Relaxed structures from a DFT study of interstitial O near the interface of Si2N2O on Si(001)

They can include metastable forms and reference structures, such as a clean host or a free molecule. Learned potentials proposed many of the starting structures, and made any amorphous part.

A periodic cell (H8N50O26Si161), relaxed in r2SCAN:
245
Lattice="11.5491 0 0 0 11.5491 0 -0.0578 0.2343 28.0609" pbc="T T T"
O 7.366 7.509 0.09
N 11.32 0.242 0.157
N 3.505 3.386 0.351
Si 9.492 3.914 0.719
Si 6.541 11.513 0.657
Si 5.904 7.672 0.85
Si 1.372 0.375 0.881
Si 5.117 3.773 0.881
Si 1.352 7.813 0.889
Si 9.699 0.107 0.979
Si 10.469 7.825 0.978
Si 2.071 4.1 1.109
Si 5.834 1.871 2.038
Si 1.891 9.848 2.036
Si 9.627 5.881 2.071
Si 5.972 9.675 2.096
Si 5.593 5.77 2.175
Si 9.755 9.682 2.247
Si 9.52 2.058 2.263
Si 1.619 2.167 2.349
Si 1.917 6.046 2.355
Si 3.799 2.247 3.299
Si 7.649 5.823 3.441
Si 3.906 9.807 3.354
Si 7.601 1.984 3.59
Si 11.476 5.787 3.594
Si 7.789 9.616 3.571
Si 0.09 9.749 3.614
Si 3.832 6.104 3.656
Si 11.367 2.045 3.751
O 3.841 1.359 4.663
Si 3.831 4.1 4.795
Si 7.669 3.937 4.885
Si 7.688 7.702 4.917
Si 11.535 7.768 4.922
Si 3.872 7.997 4.945
Si 7.689 11.564 4.92
Si 11.528 0.061 5.022
Si 11.477 3.956 5.045
Si 3.85 11.344 5.132
Si 1.949 3.88 6.23
Si 5.724 3.916 6.209
Si 9.54 3.929 6.33
Si 9.607 7.742 6.305
Si 1.921 7.766 6.288
Si 5.781 7.778 6.317
Si 9.582 11.587 6.332
Si 1.877 11.49 6.401
Si 5.827 11.472 6.373
Si 1.943 1.963 7.621
Si 5.748 1.972 7.583
Si 1.943 5.79 7.606
Si 5.736 5.8 7.631
Si 9.584 1.987 7.661
Si 9.587 5.827 7.692
Si 9.58 9.664 7.697
Si 1.863 9.608 7.754
Si 5.814 9.626 7.769
Si -0.004 1.986 8.977
Si 3.85 1.996 8.988
Si 7.649 1.992 8.997
Si 0.013 5.778 8.983
Si 3.825 5.792 9.013
Si 7.651 5.812 9.03
Si 11.499 9.645 9.082
Si 3.836 9.672 9.06
Si 7.702 9.674 9.123
Si 3.841 0.106 10.373
Si 7.665 0.111 10.413
Si 0 3.875 10.395
Si 3.822 3.879 10.414
Si 7.665 3.878 10.412
Si -0.007 7.675 10.358
Si 3.83 7.713 10.358
Si 7.666 7.716 10.399
Si -0.014 11.634 10.366
Si 1.916 0.148 11.727
Si 9.619 0.099 11.732
Si 1.918 7.731 11.711
Si 5.728 7.697 11.728
Si 9.619 7.681 11.681
Si 5.733 0.113 11.778
Si 1.899 3.879 11.815
Si 5.738 3.863 11.793
Si 9.617 3.87 11.764
Si 9.63 9.639 12.947
Si 1.908 9.725 12.956
Si 5.7 9.66 12.989
Si 1.925 5.846 13.127
Si 5.754 5.789 13.13
Si 9.58 5.819 13.088
Si 9.662 1.967 13.187
Si 1.894 1.982 13.265
Si 5.726 1.997 13.26
Si 7.673 9.529 14.207
Si 3.777 9.688 14.339
Si 0.003 9.814 14.281
Si 11.5 5.969 14.405
Si 7.738 1.928 14.535
Si 3.855 5.786 14.518
Si 7.681 5.753 14.489
Si -0.027 2.029 14.698
Si 3.794 1.978 14.711
Si 7.665 11.356 15.594
Si 7.603 7.737 15.736
Si 3.782 7.795 15.72
Si -0.017 7.985 15.668
Si 7.827 3.87 15.921
Si 0.007 4.174 15.865
Si 3.803 11.435 15.908
Si 11.442 11.484 15.941
Si 3.808 3.994 16.094
Si 9.562 8.212 16.91
Si 5.851 10.687 16.895
Si 1.86 7.865 17.081
Si 5.654 8.173 17.062
Si 5.896 3.667 17.229
Si 9.37 11.113 17.167
Si 9.745 4.406 17.338
Si 1.804 4.642 17.333
Si 1.832 11.106 17.253
O 9.291 1.005 17.997
N 1.692 6.304 18.031
N 1.912 9.446 17.975
N 9.106 9.583 18.052
N 6.083 2.193 18.266
H 10.095 3.343 18.305
O 5.32 7.269 18.434
O 1.495 3.512 18.503
Si 9.772 6.576 18.469
N 1.938 0.667 18.596
N 6.307 4.694 18.625
Si 6.16 0.496 18.722
N 8.262 7.15 19.096
Si 1.731 2.207 19.421
Si 5.504 5.979 19.425
Si 8.855 1.462 19.48
Si 6.643 3.265 19.506
Si 8.301 8.846 19.477
N 11.023 7.048 19.646
N 4.861 11.214 19.601
Si 3.321 0.348 19.705
Si 1.117 6.559 19.683
Si 1.657 9.459 19.678
N 7.504 0.48 19.87
H 7.918 6.671 19.924
O 6.818 9.388 19.926
N 3.376 2.054 19.965
N 8.244 3.02 19.963
N 4.109 5.141 20.001
O 0.077 9.662 20.014
N 2.107 7.916 20.337
O 10.129 1.174 20.439
N 2.518 10.635 20.597
Si 4.119 3.416 20.665
Si 10.849 8.411 20.716
Si 5.515 10.015 20.745
O 5.712 3.124 20.847
N 1.339 5.318 20.786
O 6.272 6.478 20.832
N 0.812 2.49 20.939
N 9.229 8.793 20.942
Si 2.999 5.478 21.247
N 4.728 8.595 21.429
Si 7.495 0.345 21.587
Si 10.848 2.072 21.587
Si 8.436 3.275 21.677
O 10.049 3.503 21.779
Si 1.34 3.906 21.784
Si 3.076 8.138 21.805
N 3.057 3.882 21.878
N 6.028 11.144 21.985
H 7.697 4.45 22.118
Si 5.909 7.46 22.104
O -0.015 8.218 22.181
Si 2.419 10.79 22.27
N 8.716 10.989 22.333
N 8.038 1.781 22.483
N 3.05 6.591 22.519
Si 8.684 9.305 22.478
O 3.61 0.2 22.699
N 7.163 8.496 22.739
O 1.072 11.434 22.837
N 2.596 9.274 22.981
Si 5.127 0.338 23.209
N 10.751 1.432 23.212
Si 9.136 0.729 23.404
N 5.169 2.049 23.38
H 6.049 2.546 23.416
N 0.803 4.267 23.435
N 5.379 6.398 23.463
H 6.766 8.857 23.609
Si 11.101 8.092 23.739
O 7.948 6.09 23.85
Si 0.812 1.094 23.887
N 10.534 6.514 23.919
N 9.733 9.139 23.91
N 2.202 2.132 23.962
Si 3.773 5.988 23.993
Si 3.876 2.622 24.299
N 3.493 4.328 24.44
Si 11.315 5.117 24.414
Si 6.53 5.974 24.6
Si 2.198 9.381 24.636
Si 1.889 3.686 24.665
Si 9.21 5.963 24.808
N 0.879 8.241 24.84
N 5.389 11.37 24.807
H 1.794 10.72 24.942
N 8.511 11.582 24.897
N 9.868 4.372 25.009
H 5.206 10.423 25.113
O 6.574 4.463 25.189
Si 9.197 10.05 25.271
N 3.207 6.801 25.409
O 0.563 0.727 25.451
O 3.462 9.315 25.726
O 6.433 7.102 25.78
N 0.657 5.564 25.866
Si 1.509 7.008 25.87
N 4.127 2.098 25.972
Si 5.407 0.983 26.066
N 6.851 1.967 26.147
O 8.06 9.204 26.085
O 8.922 6.705 26.228
N 9.786 1.756 26.309
N 1.627 3.267 26.335
O 10.403 10.505 26.275
Si 8.251 0.996 26.36
Si 9.754 3.451 26.438
Si 10.967 0.492 26.534
Si 6.87 3.641 26.583
Si 7.699 7.718 26.591
Si 3.552 7.967 26.644
Si 2.941 2.466 27.144
Si 0.784 4.454 27.244
N 8.361 3.893 27.364
N 1.988 7.704 27.383
O 5.445 11.651 27.446
O 5.771 4.312 27.525
H 10.002 8.206 27.63
N 10.782 3.995 27.69
O 4.72 8.054 27.723
O 2.413 1.044 27.787
N 8.142 0.298 27.994

A periodic cell (H8N50O26Si161), relaxed in r2SCAN:
245
Lattice="11.5491 0 0 0 11.5491 0 -0.0578 0.2343 28.0609" pbc="T T T"
N 11.304 0.193 0.136
O 7.351 7.469 0.102
N 3.498 3.296 0.378
Si 6.574 11.421 0.615
Si 9.488 3.895 0.721
Si 1.351 0.291 0.852
Si 5.099 3.657 0.945
Si 5.886 7.602 0.868
Si 1.359 7.743 0.91
Si 9.696 0.073 0.961
Si 10.471 7.798 0.993
Si 2.078 3.988 1.163
Si 5.853 1.68 2.001
Si 1.89 9.791 2.032
Si 9.612 5.862 2.079
Si 5.967 9.624 2.089
Si 9.504 2.042 2.245
Si 5.567 5.696 2.203
Si 9.754 9.667 2.254
Si 1.622 2.009 2.364
Si 1.923 5.967 2.379
Si 3.81 1.648 3.254
Si 3.903 9.798 3.355
Si 7.631 5.818 3.451
Si 7.585 1.964 3.576
Si 11.465 5.781 3.6
Si 7.782 9.616 3.571
Si 0.09 9.749 3.616
Si 11.344 2.027 3.739
Si 3.823 6.113 3.706
O 4.116 3.173 3.791
Si 7.639 3.932 4.887
Si 7.68 7.709 4.919
Si 11.529 7.772 4.922
Si 3.863 8.027 4.934
Si 3.83 11.588 4.902
Si 7.699 11.578 4.912
Si 11.503 0.073 5.017
Si 11.467 3.947 5.038
Si 3.857 4.215 5.033
Si 1.919 0.092 6.296
Si 5.763 0.091 6.26
Si 1.899 3.934 6.296
Si 9.525 3.935 6.321
Si 5.779 4.02 6.339
Si 1.917 7.824 6.28
Si 9.6 7.759 6.304
Si 5.772 7.85 6.311
Si 9.573 11.599 6.342
Si 5.757 2.041 7.62
Si 1.934 5.868 7.631
Si 1.924 2.019 7.653
Si 9.577 2.006 7.666
Si 9.586 5.844 7.685
Si 5.762 5.917 7.696
Si 1.89 9.728 7.671
Si 9.574 9.685 7.695
Si 5.768 9.763 7.681
Si 3.845 2.043 9.002
Si 7.657 2.026 9.02
Si 11.528 2.018 8.995
Si 0.004 5.825 8.992
Si 3.822 5.845 9.03
Si 3.828 9.738 9.028
Si 11.524 9.711 9.034
Si 7.675 5.875 9.062
Si 7.662 9.745 9.071
Si 0 7.743 10.334
Si 3.824 7.779 10.345
Si -0.02 0.116 10.37
Si 3.836 0.147 10.374
Si 7.663 0.143 10.42
Si -0.004 3.917 10.399
Si 3.818 3.925 10.424
Si 7.664 3.923 10.42
Si 7.658 7.798 10.388
Si 9.617 0.127 11.738
Si 1.911 0.182 11.728
Si 5.722 7.743 11.719
Si 1.915 7.776 11.703
Si 9.622 7.755 11.661
Si 5.727 0.145 11.779
Si 1.894 3.914 11.819
Si 5.736 3.898 11.798
Si 9.615 3.911 11.768
Si 5.696 9.694 12.994
Si 9.631 9.68 12.964
Si 1.905 9.76 12.959
Si 5.749 5.83 13.123
Si 1.923 5.886 13.12
Si 9.578 5.875 13.066
Si 9.66 2.001 13.186
Si 1.89 2.012 13.266
Si 5.722 2.026 13.261
Si 7.669 9.557 14.211
Si 3.773 9.712 14.343
Si 0.006 9.843 14.29
Si 11.495 6.002 14.395
Si 7.735 1.952 14.532
Si 3.853 5.812 14.514
Si 7.68 5.788 14.476
Si 3.79 1.999 14.713
Si -0.03 2.053 14.697
Si 7.659 11.381 15.598
Si 3.778 7.815 15.722
Si 7.601 7.761 15.736
Si -0.017 8.008 15.669
Si 7.822 3.899 15.909
Si 0.005 4.2 15.853
Si 3.796 11.454 15.914
Si 11.441 11.508 15.948
Si 3.808 4.014 16.09
Si 9.562 8.23 16.907
Si 5.845 10.702 16.895
Si 1.857 7.874 17.084
Si 5.651 8.186 17.065
Si 5.897 3.68 17.228
Si 9.367 11.129 17.167
Si 9.74 4.425 17.323
Si 1.801 4.651 17.33
Si 1.826 11.115 17.261
O 9.291 1.022 17.995
N 1.692 6.31 18.03
N 1.906 9.454 17.98
N 9.105 9.598 18.052
N 6.085 2.203 18.262
H 10.084 3.358 18.287
O 5.317 7.275 18.434
O 1.494 3.514 18.494
Si 9.771 6.585 18.458
N 1.93 0.668 18.607
N 6.309 4.703 18.625
Si 6.155 0.504 18.722
N 8.258 7.157 19.081
Si 1.729 2.213 19.421
Si 5.5 5.984 19.424
Si 8.853 1.469 19.48
Si 6.644 3.273 19.506
Si 8.3 8.851 19.472
N 11.021 7.045 19.641
N 4.857 11.216 19.601
Si 3.317 0.348 19.711
Si 1.116 6.557 19.684
Si 1.655 9.457 19.684
N 7.503 0.484 19.865
H 7.913 6.676 19.907
O 6.817 9.388 19.925
N 3.375 2.057 19.963
N 8.244 3.025 19.966
N 4.106 5.142 19.998
O 0.076 9.655 20.029
N 2.107 7.913 20.34
O 10.128 1.176 20.436
N 2.519 10.63 20.602
Si 4.119 3.417 20.665
Si 10.846 8.399 20.719
Si 5.511 10.01 20.741
O 5.713 3.127 20.845
N 1.337 5.315 20.787
O 6.272 6.475 20.831
N 0.811 2.491 20.94
N 9.226 8.78 20.937
Si 2.997 5.475 21.246
N 4.728 8.589 21.43
Si 7.498 0.335 21.58
Si 10.848 2.071 21.587
Si 8.434 3.267 21.683
O 10.046 3.499 21.787
Si 1.341 3.903 21.791
Si 3.076 8.131 21.809
N 3.059 3.881 21.88
N 6.031 11.135 21.977
H 7.69 4.436 22.132
Si 5.907 7.449 22.11
O -0.022 8.185 22.182
Si 2.42 10.779 22.275
N 8.719 10.974 22.321
N 8.04 1.767 22.481
N 3.051 6.583 22.521
Si 8.682 9.289 22.473
O 3.611 0.194 22.693
N 7.166 8.475 22.746
O 1.073 11.421 22.841
N 2.595 9.263 22.989
Si 5.13 0.328 23.199
N 10.752 1.421 23.208
Si 9.139 0.71 23.396
N 5.168 2.039 23.38
H 6.048 2.535 23.421
N 0.806 4.257 23.442
N 5.378 6.381 23.467
H 6.787 8.812 23.632
Si 11.095 8.064 23.742
Si 0.813 1.085 23.884
O 7.938 6.048 23.87
N 10.527 6.489 23.939
N 9.728 9.113 23.902
N 2.201 2.122 23.962
Si 3.771 5.971 23.995
Si 3.875 2.603 24.305
N 3.495 4.311 24.449
Si 11.313 5.093 24.43
Si 6.518 5.954 24.618
Si 2.189 9.356 24.645
Si 1.889 3.674 24.679
Si 9.204 5.934 24.825
N 0.876 8.207 24.841
N 5.396 11.346 24.789
N 8.514 11.554 24.885
N 9.867 4.345 25.018
H 1.768 10.69 24.953
H 5.226 10.395 25.088
O 6.534 4.456 25.238
Si 9.197 10.021 25.263
O 0.565 0.718 25.446
N 3.204 6.782 25.411
O 3.45 9.295 25.741
O 6.426 7.099 25.781
N 0.667 5.523 25.882
Si 1.506 6.976 25.876
N 4.126 2.058 25.974
Si 5.412 0.946 26.057
N 6.853 1.935 26.147
O 8.07 9.179 26.097
O 8.912 6.676 26.244
O 10.419 10.471 26.242
Si 8.254 0.965 26.345
N 9.785 1.73 26.301
N 1.635 3.234 26.347
Si 9.755 3.423 26.444
Si 10.962 0.462 26.515
Si 6.862 3.605 26.609
Si 7.694 7.696 26.604
Si 3.545 7.941 26.653
Si 2.937 2.409 27.149
Si 0.795 4.409 27.272
N 8.362 3.868 27.365
N 1.982 7.666 27.393
O 5.463 11.582 27.415
O 5.777 4.216 27.602
H 10.011 8.19 27.643
N 10.782 3.966 27.698
O 4.708 8.013 27.737
O 2.396 0.979 27.768
N 8.165 11.78 27.959

A periodic cell (H8N50O26Si161), relaxed in HSE06:
245
Lattice="11.5491 0 0 0 11.5491 0 -0.0578 0.2343 28.0609" pbc="T T T"
N 11.307 0.186 0.132
O 7.34 7.477 0.093
N 3.505 3.285 0.387
Si 6.583 11.435 0.618
Si 9.502 3.892 0.73
Si 1.351 0.285 0.85
Si 5.879 7.605 0.862
Si 1.357 7.733 0.91
Si 9.703 0.075 0.957
Si 5.1 3.647 0.965
Si 10.47 7.793 1.013
Si 2.086 3.98 1.165
Si 5.856 1.677 2.024
Si 1.886 9.785 2.033
Si 9.616 5.856 2.095
Si 5.968 9.629 2.085
Si 5.568 5.698 2.207
Si 9.513 2.038 2.25
Si 9.756 9.672 2.259
Si 1.625 2.001 2.364
Si 1.925 5.961 2.381
Si 3.809 1.645 3.262
Si 3.903 9.797 3.353
Si 7.632 5.817 3.457
Si 7.596 1.964 3.585
Si 11.471 5.779 3.606
Si 7.782 9.616 3.571
Si 0.092 9.747 3.62
Si 11.351 2.025 3.744
Si 3.825 6.111 3.71
O 4.106 3.171 3.797
Si 7.645 3.933 4.893
Si 7.681 7.71 4.921
Si 11.53 7.771 4.923
Si 3.863 8.029 4.934
Si 3.83 11.582 4.906
Si 7.703 11.576 4.916
Si 11.507 0.071 5.022
Si 11.472 3.945 5.044
Si 3.858 4.214 5.036
Si 1.921 0.09 6.301
Si 5.766 0.088 6.262
Si 1.902 3.935 6.303
Si 9.529 3.935 6.325
Si 5.782 4.018 6.341
Si 1.919 7.825 6.281
Si 5.773 7.85 6.311
Si 9.602 7.759 6.305
Si 9.577 11.598 6.345
Si 5.759 2.039 7.622
Si 1.935 5.87 7.634
Si 1.926 2.018 7.657
Si 9.579 2.005 7.668
Si 9.587 5.845 7.687
Si 5.763 5.917 7.697
Si 1.891 9.727 7.673
Si 9.576 9.683 7.697
Si 5.769 9.762 7.683
Si 3.846 2.043 9.004
Si 7.658 2.025 9.022
Si 11.529 2.018 8.997
Si 0.005 5.825 8.993
Si 3.824 5.845 9.031
Si 3.829 9.737 9.028
Si 11.525 9.71 9.036
Si 7.676 5.875 9.063
Si 7.663 9.745 9.072
Si 0.001 7.742 10.335
Si 3.824 7.78 10.345
Si -0.02 0.115 10.371
Si 3.836 0.146 10.374
Si 7.664 0.141 10.421
Si -0.003 3.916 10.4
Si 3.818 3.925 10.424
Si 7.664 3.922 10.421
Si 7.659 7.798 10.389
Si 9.617 0.126 11.738
Si 1.912 0.181 11.727
Si 5.722 7.745 11.717
Si 1.916 7.775 11.703
Si 9.623 7.754 11.661
Si 5.727 0.145 11.779
Si 1.894 3.913 11.82
Si 5.735 3.898 11.797
Si 9.616 3.909 11.768
Si 5.696 9.694 12.994
Si 9.633 9.678 12.963
Si 1.907 9.758 12.957
Si 5.747 5.832 13.118
Si 1.923 5.885 13.119
Si 9.577 5.874 13.066
Si 9.659 1.999 13.185
Si 1.889 2.01 13.265
Si 5.72 2.025 13.26
Si 7.669 9.558 14.207
Si 3.772 9.708 14.343
Si 0.008 9.841 14.289
Si 11.495 6.001 14.394
Si 7.733 1.953 14.529
Si 3.852 5.811 14.511
Si 7.676 5.791 14.469
Si -0.031 2.049 14.697
Si 3.788 1.994 14.71
Si 7.657 11.38 15.595
Si 3.775 7.813 15.722
Si 7.599 7.764 15.73
Si -0.018 8.008 15.669
Si 7.815 3.903 15.9
Si 0.002 4.197 15.851
Si 3.794 11.447 15.913
Si 11.441 11.502 15.949
Si 3.807 4.01 16.082
Si 9.556 8.235 16.905
Si 5.844 10.692 16.894
Si 1.853 7.868 17.086
Si 5.653 8.18 17.059
Si 5.895 3.669 17.227
Si 9.365 11.126 17.163
Si 9.73 4.433 17.309
Si 1.8 4.645 17.327
Si 1.829 11.105 17.267
O 9.29 1.011 18
N 1.691 6.304 18.028
N 1.906 9.446 17.983
N 9.105 9.598 18.045
N 6.085 2.194 18.259
H 10.05 3.364 18.275
O 5.326 7.257 18.419
O 1.502 3.498 18.482
Si 9.772 6.591 18.453
N 1.939 0.657 18.613
N 6.305 4.688 18.623
Si 6.155 0.497 18.723
N 8.263 7.162 19.077
Si 1.736 2.207 19.422
Si 5.501 5.973 19.419
Si 8.85 1.461 19.481
Si 6.641 3.259 19.504
Si 8.305 8.854 19.466
N 11.024 7.039 19.634
N 4.861 11.211 19.6
Si 3.32 0.34 19.714
Si 1.119 6.551 19.681
Si 1.662 9.448 19.687
N 7.498 0.481 19.866
H 7.905 6.682 19.896
O 6.823 9.392 19.923
N 3.376 2.049 19.968
N 8.243 3.017 19.961
N 4.108 5.13 19.994
O 0.087 9.645 20.037
N 2.112 7.902 20.338
O 10.125 1.173 20.435
N 2.533 10.617 20.607
Si 4.121 3.413 20.661
Si 10.85 8.389 20.714
Si 5.519 10.011 20.744
O 5.711 3.119 20.841
N 1.343 5.308 20.783
O 6.267 6.471 20.823
N 0.811 2.49 20.934
N 9.233 8.786 20.928
Si 3 5.472 21.239
N 4.734 8.589 21.43
Si 7.498 0.332 21.58
Si 10.848 2.066 21.582
Si 8.436 3.256 21.675
O 10.045 3.49 21.779
Si 1.345 3.897 21.791
Si 3.083 8.129 21.802
N 3.062 3.879 21.877
N 6.03 11.136 21.98
H 7.695 4.426 22.125
Si 5.907 7.443 22.103
O -0.035 8.161 22.18
Si 2.427 10.771 22.281
N 8.715 10.969 22.323
N 8.046 1.76 22.476
N 3.07 6.58 22.51
Si 8.684 9.285 22.465
N 7.171 8.464 22.735
O 3.616 11.724 22.717
O 1.086 11.429 22.835
N 2.588 9.25 22.986
Si 5.135 0.324 23.21
N 10.756 1.414 23.199
Si 9.145 0.706 23.39
N 5.166 2.033 23.389
H 6.042 2.535 23.416
N 0.804 4.253 23.438
N 5.384 6.38 23.468
H 6.798 8.794 23.623
Si 11.09 8.054 23.74
Si 0.817 1.088 23.879
O 7.941 6.033 23.876
N 9.729 9.112 23.895
N 2.197 2.132 23.963
Si 3.776 5.969 23.988
N 10.524 6.483 23.956
Si 3.868 2.602 24.306
N 3.493 4.313 24.446
Si 11.312 5.085 24.429
Si 6.522 5.963 24.624
Si 2.179 9.339 24.641
Si 1.888 3.685 24.685
Si 9.202 5.926 24.837
N 0.871 8.19 24.837
N 5.41 11.349 24.799
H 1.739 10.669 24.938
N 8.527 11.562 24.885
N 9.872 4.343 25.03
H 5.216 10.407 25.107
O 6.536 4.478 25.272
Si 9.204 10.025 25.256
O 0.565 0.711 25.436
N 3.205 6.787 25.402
O 3.431 9.294 25.745
O 6.433 7.124 25.766
N 0.693 5.496 25.867
Si 1.51 6.964 25.867
N 4.129 2.061 25.973
Si 5.423 0.961 26.056
N 6.866 1.945 26.147
O 8.086 9.182 26.095
O 8.903 6.673 26.249
O 10.423 10.471 26.237
Si 8.264 0.969 26.347
N 9.794 1.731 26.305
N 1.644 3.223 26.35
Si 10.966 0.459 26.51
Si 9.764 3.421 26.455
Si 6.875 3.608 26.624
Si 7.696 7.705 26.601
Si 3.535 7.939 26.652
Si 2.942 2.403 27.154
Si 0.807 4.398 27.271
N 8.377 3.863 27.379
N 1.974 7.651 27.389
O 5.473 11.608 27.42
O 5.797 4.195 27.634
N 10.792 3.969 27.704
O 4.696 8.004 27.737
H 10.003 8.173 27.665
O 2.399 0.976 27.774
N 8.171 0.239 27.961

A periodic cell (H8N50O26Si161, charge +1, net moment 1 μB), relaxed in HSE06:
245
Lattice="11.5491 0 0 0 11.5491 0 -0.0578 0.2343 28.0609" pbc="T T T"
N 11.306 0.185 0.134
O 7.341 7.476 0.094
N 3.502 3.284 0.389
Si 6.584 11.435 0.615
Si 9.501 3.892 0.725
Si 1.349 0.285 0.849
Si 5.88 7.603 0.859
Si 1.359 7.73 0.908
Si 9.703 0.075 0.954
Si 5.097 3.644 0.964
Si 10.471 7.793 1.016
Si 2.084 3.979 1.163
Si 5.855 1.674 2.028
Si 1.887 9.783 2.035
Si 9.616 5.854 2.099
Si 5.967 9.627 2.086
Si 5.57 5.695 2.209
Si 9.513 2.04 2.254
Si 9.757 9.671 2.262
Si 1.626 2 2.366
Si 1.927 5.959 2.382
Si 3.807 1.644 3.266
Si 3.904 9.792 3.354
Si 7.632 5.816 3.458
Si 7.595 1.964 3.586
Si 11.471 5.779 3.607
Si 7.781 9.617 3.57
Si 0.094 9.748 3.621
Si 11.351 2.025 3.746
Si 3.827 6.108 3.71
O 4.109 3.162 3.815
Si 7.643 3.933 4.901
Si 7.683 7.709 4.923
Si 11.532 7.77 4.927
Si 3.864 8.025 4.938
Si 3.832 11.575 4.907
Si 7.703 11.575 4.92
Si 11.51 0.07 5.026
Si 11.475 3.946 5.05
Si 3.86 4.215 5.044
Si 1.924 0.088 6.304
Si 5.765 0.09 6.263
Si 1.903 3.935 6.312
Si 9.53 3.935 6.328
Si 5.784 4.02 6.35
Si 1.92 7.824 6.284
Si 9.603 7.761 6.306
Si 5.775 7.851 6.311
Si 9.577 11.598 6.347
Si 5.759 2.038 7.627
Si 1.934 5.872 7.64
Si 1.928 2.014 7.662
Si 9.582 2.004 7.672
Si 9.589 5.848 7.69
Si 5.766 5.921 7.702
Si 1.893 9.725 7.676
Si 9.578 9.684 7.698
Si 5.771 9.761 7.684
Si -0.018 2.018 8.999
Si 3.849 2.043 9.008
Si 7.66 2.026 9.024
Si 0.004 5.825 8.996
Si 3.827 5.847 9.034
Si 3.831 9.739 9.028
Si 11.526 9.712 9.036
Si 7.678 5.875 9.066
Si 7.665 9.746 9.072
Si 0.001 7.745 10.334
Si 3.826 7.783 10.346
Si -0.019 0.114 10.37
Si 3.837 0.142 10.375
Si 7.667 0.14 10.421
Si -0.003 3.917 10.399
Si 3.818 3.925 10.424
Si 7.666 3.925 10.422
Si 7.663 7.802 10.389
Si 9.62 0.127 11.739
Si 1.913 0.184 11.726
Si 5.726 7.744 11.718
Si 1.916 7.776 11.7
Si 9.625 7.753 11.662
Si 5.731 0.147 11.78
Si 1.894 3.914 11.817
Si 5.736 3.898 11.797
Si 9.618 3.909 11.768
Si 5.698 9.696 12.994
Si 9.633 9.679 12.961
Si 1.907 9.76 12.951
Si 5.749 5.833 13.116
Si 1.923 5.885 13.114
Si 9.577 5.873 13.064
Si 9.659 2.001 13.183
Si 1.889 2.012 13.261
Si 5.719 2.024 13.258
Si 7.675 9.554 14.213
Si 3.769 9.709 14.342
Si 0.012 9.844 14.29
Si 11.497 6.002 14.393
Si 7.734 1.954 14.53
Si 3.85 5.813 14.509
Si 7.678 5.787 14.47
Si 3.786 1.997 14.71
Si -0.029 2.053 14.696
Si 7.65 11.382 15.591
Si 3.773 7.813 15.718
Si 7.596 7.759 15.733
Si -0.024 8.008 15.664
Si 0 4.199 15.849
Si 7.813 3.902 15.901
Si 3.793 11.449 15.908
Si 11.438 11.508 15.942
Si 3.806 4.011 16.079
Si 9.556 8.235 16.906
Si 5.84 10.693 16.896
Si 1.85 7.868 17.09
Si 5.647 8.177 17.062
Si 5.892 3.668 17.232
Si 9.362 11.127 17.168
Si 9.729 4.435 17.311
Si 1.799 4.649 17.331
Si 1.824 11.105 17.272
O 9.286 1.011 17.997
N 1.689 6.307 18.026
N 1.9 9.446 17.979
N 9.102 9.598 18.039
N 6.085 2.194 18.256
H 10.058 3.364 18.272
O 5.322 7.254 18.416
O 1.503 3.497 18.478
Si 9.772 6.591 18.458
N 1.937 0.658 18.61
N 6.304 4.687 18.621
Si 6.154 0.499 18.727
N 8.26 7.163 19.071
Si 1.734 2.208 19.424
Si 5.498 5.971 19.421
Si 8.849 1.461 19.482
Si 6.642 3.259 19.505
Si 8.302 8.854 19.469
N 11.023 7.038 19.634
N 4.859 11.209 19.596
Si 3.319 0.34 19.716
Si 1.118 6.551 19.687
Si 1.658 9.448 19.69
N 7.498 0.481 19.865
H 7.897 6.682 19.888
O 6.819 9.393 19.914
N 3.376 2.048 19.964
N 8.245 3.018 19.958
N 4.107 5.128 19.993
O 0.082 9.643 20.03
N 2.11 7.903 20.336
O 10.127 1.171 20.43
N 2.529 10.617 20.605
Si 4.12 3.41 20.662
Si 10.847 8.39 20.716
Si 5.518 10.009 20.744
O 5.711 3.116 20.84
N 1.344 5.306 20.782
O 6.268 6.471 20.821
N 0.811 2.489 20.932
N 9.23 8.785 20.927
Si 3.001 5.469 21.241
N 4.733 8.587 21.426
Si 7.498 0.331 21.581
Si 10.848 2.064 21.581
Si 8.438 3.257 21.675
O 10.047 3.489 21.776
Si 1.345 3.895 21.792
Si 3.083 8.128 21.803
N 3.061 3.876 21.877
N 6.03 11.136 21.977
H 7.695 4.427 22.123
Si 5.907 7.441 22.104
O -0.035 8.164 22.179
Si 2.426 10.771 22.281
N 8.715 10.968 22.322
N 8.047 1.76 22.473
N 3.069 6.579 22.51
Si 8.683 9.284 22.467
N 7.168 8.467 22.732
O 3.616 11.726 22.709
O 1.085 11.427 22.834
N 2.591 9.25 22.986
Si 5.134 0.324 23.209
N 10.757 1.413 23.198
Si 9.146 0.706 23.388
N 5.167 2.033 23.389
H 6.043 2.534 23.417
N 0.803 4.252 23.438
N 5.384 6.379 23.467
H 6.788 8.806 23.614
Si 11.09 8.055 23.741
Si 0.817 1.086 23.878
O 7.94 6.034 23.877
N 9.728 9.111 23.895
N 2.197 2.13 23.962
Si 3.776 5.968 23.989
N 10.524 6.484 23.955
Si 3.869 2.601 24.305
N 3.493 4.311 24.446
Si 11.311 5.085 24.428
Si 6.521 5.963 24.625
Si 2.181 9.34 24.641
Si 1.888 3.683 24.683
Si 9.201 5.928 24.837
N 0.872 8.192 24.836
N 5.407 11.347 24.798
H 1.745 10.672 24.938
N 8.528 11.561 24.884
N 9.871 4.344 25.03
H 5.211 10.405 25.106
O 6.534 4.479 25.274
Si 9.203 10.024 25.257
O 0.565 0.71 25.437
N 3.204 6.785 25.403
O 3.433 9.292 25.746
O 6.43 7.125 25.768
N 0.69 5.497 25.868
Si 1.509 6.964 25.866
N 4.128 2.06 25.973
Si 5.423 0.959 26.054
N 6.866 1.943 26.148
O 8.086 9.183 26.099
O 8.903 6.675 26.249
O 10.421 10.471 26.24
Si 8.264 0.969 26.344
N 9.794 1.73 26.308
N 1.643 3.224 26.35
Si 10.965 0.457 26.508
Si 9.764 3.421 26.453
Si 6.874 3.607 26.623
Si 7.694 7.705 26.599
Si 3.536 7.937 26.651
Si 2.941 2.402 27.151
Si 0.805 4.398 27.267
N 8.377 3.862 27.38
N 1.974 7.65 27.39
O 5.473 11.608 27.422
O 5.798 4.191 27.638
N 10.792 3.967 27.705
O 4.693 8 27.742
H 10.002 8.171 27.668
O 2.399 0.977 27.778
N 8.172 0.241 27.964
